First-principles data

When Ba2YGaTe5 (100) in Cmc21 (Ba2YGaTe5-terminated, with Ba2YGaTe5 beneath, from the bulk band edges) is calculated with r2SCAN+rVV10, the ionization potential (IP) is 4.76 eV. When Cu2Ga2SeS3 (11-1) in C2 (Cu-terminated, with GaS2 beneath, from the bulk band edges) is calculated with HSE06, the ionization potential (IP) is 5.89 eV. When the (010) surface of Sr2TmSbO6 in P21/c (ending in O over O and SrO, from the bulk band edges) is calculated with r2SCAN (remark: 4f levels left out), the ionization potential (IP) is 6.71 eV. When lanthanum oxybromide (001) in P4/nmm (Br-terminated, with La beneath, from the bulk band edges) is calculated with r2SCAN, the ionization potential (IP) is 7.35 eV. When Mg3ReH7 (10-10) in P63/mmc (Mg2H3-terminated, with 4 H beneath, from the bulk band edges) is calculated with HSE06, the ionization potential (IP) is 4.75 eV. When Ba3Mn2PtO9 (10-11) in R-3m (Ba-terminated, with O beneath, from the bulk band edges) is calculated with r2SCAN+U, the ionization potential (IP) is 4.83 eV. When Sn3WO6 (001) in C2/c (O-terminated, with Sn beneath, from the bulk band edges) is calculated with HSE06, the ionization potential (IP) is 6.31 eV. We ran HSE06 on the (001) surface of BaNi2S4 in P21/m (ending in S over 2 S, from the bulk band edges) and found that its ionization potential (IP) is 6.95 eV. We ran HSE06 on the (001) surface of BaMoOF4 in Pbcm (ending in O over F, from the bulk band edges) and found that its ionization potential (IP) is 6.13 eV. We ran HSE06 on CuCdVO4 (010) in Cmcm (terminated by 2 O, with Cu beneath, from the bulk band edges) and found that its ionization potential (IP) is 6.40 eV. When LaTiF7 (10-1) in P21/c (La-terminated, with 2 F beneath, from the bulk band edges) is calculated with r2SCAN, the ionization potential (IP) is 9.64 eV. When half-Heusler HfIrSb (110) (HfIrSb-terminated, with HfIrSb beneath, from the bulk band edges) is calculated with r2SCAN, the ionization potential (IP) is 4.37 eV. We ran HSE06 on AuAlSe2 (010) in Ibam (Se-terminated, with AuAl beneath, from the bulk band edges) and found that its ionization potential (IP) is 5.24 eV. We ran HSE06 on the (110) surface of SnSiS3 in P21/c (ending in Sn over 3 S, from the bulk band edges) and found that its ionization potential (IP) is 6.02 eV. We ran r2SCAN+rVV10 on the (001) surface of Cu2MgSnTe4 in I-42m (ending in half a plane of Cu over 2 Te, from the bulk band edges) and found that its ionization potential (IP) is 4.78 eV. When Ag3SbF12 (110) in P-1 (F-terminated, with F and 2 F beneath, from the bulk band edges) is calculated with r2SCAN, the ionization potential (IP) is 8.35 eV.